Calculated properties

Compound & Symmetry & Case & Method & Remark & Result \\
\hline
FePd3(11-20) surface & R-3m & film thickness 4.1 Å & DFT-LDA & - & D(E) averaged from about 0.2 eV below to about 0.2 eV above EF 0.996 states/eV per atom; spin polarisation near the Fermi level -37.39 %; largest local spin magnetic moment μ_spin 3.231 μ_B \\
ZrPt5Zn4 & P4/mmm & (110) surface, 4.1 Å film & GGA-PBEsol & doubtful & D(E) averaged from about 0.2 eV below to about 0.2 eV above EF 0.487 states/eV per atom \\
CaPdAlSi2(100) surface & I-4m2 & film thickness 4.1 Å & DFT-LDA & - & D(E) averaged from about 0.2 eV below to about 0.2 eV above EF 0.286 states/eV per atom \\
AgCuSn(110) surface & F-43m & film thickness 6.4 Å & GGA-PBEsol & doubtful & D(E) averaged from about 0.2 eV below to about 0.2 eV above EF 0.407 states/eV per atom \\
YRhPdIn(110) surface & F-43m & film thickness 7.0 Å & HSE & - & D(E) averaged from about 0.2 eV below to about 0.2 eV above EF 0.543 states/eV per atom \\
TiNb3C3 & R3m & - & HSE & - & D(E) averaged from about 0.2 eV below to about 0.2 eV above EF 0.479 states/eV per atom \\
Pt8Sb & I4/mmm & - & r²SCAN & - & D(E) averaged from about 0.2 eV below to about 0.2 eV above EF 0.990 states/eV per atom \\
AgZn4(001) surface & C2/m & film thickness 16.5 Å & GGA-PBEsol & doubtful & D(E) averaged from about 0.2 eV below to about 0.2 eV above EF 0.249 states/eV per atom \\
Ca2Rh6B & Fm-3m & (111) surface, 9.3 Å film & r2SCAN+rVV10 & - & D(E) averaged from about 0.2 eV below to about 0.2 eV above EF 0.663 states/eV per atom \\
Fe3Al2Si(10-10) surface & P6_3/mmc & film thickness 4.1 Å & DFT-LDA & - & D(E) averaged from about 0.2 eV below to about 0.2 eV above EF 1.228 states/eV per atom; spin polarisation near the Fermi level -50.91 %; largest local spin magnetic moment μ_spin 2.130 μ_B \\
Nb2Rh5Pt5 & C2/m & (100) surface, 15.6 Å film & r²SCAN & - & D(E) averaged from about 0.2 eV below to about 0.2 eV above EF 0.975 states/eV per atom \\
HfN & P63/mmc & (10-10) surface, 13.5 Å film & GGA-PBEsol & - & D(E) averaged from about 0.2 eV below to about 0.2 eV above EF 0.339 states/eV per atom \\
Ca2Mg3Au2Ga(010) surface & Cm & film thickness 10.9 Å & WC & doubtful & D(E) averaged from about 0.2 eV below to about 0.2 eV above EF 0.536 states/eV per atom \\
Fe4Co3Pd(100) surface & I4/mmm & film thickness 7.7 Å & HSE & - & D(E) averaged from about 0.2 eV below to about 0.2 eV above EF 0.234 states/eV per atom; spin polarisation near the Fermi level -15.56 %; largest local spin magnetic moment μ_spin 3.349 μ_B \\
CaMnFeSi2(100) surface & I-4m2 & film thickness 7.7 Å & GGA-PBEsol & - & D(E) averaged from about 0.2 eV below to about 0.2 eV above EF 0.630 states/eV per atom; largest local spin magnetic moment μ_spin 2.767 μ_B \\
LiFePb2O6 & - & (010) surface slab, film thickness ~8 Å, plane indexed on the ordered lattice & r²SCAN & not the ground state & D(E) averaged from about 0.2 eV below to about 0.2 eV above EF 0.152 states/eV per atom; spin polarisation near the Fermi level 10.65 %; largest local spin magnetic moment μ_spin 3.331 μ_B \\